DFT results

Ti3Ni4Ge2SnSi (space group Imm2) by SevenNet-l3i5 (machine-learned potential) (remark: doubtful: the cell and its end members may not have kept one structure) => E_mix (ref. Ti3Ni4Ge2Si2 and Ti3Ni4Ge2Sn2, both Immm) -5.412 meV/atom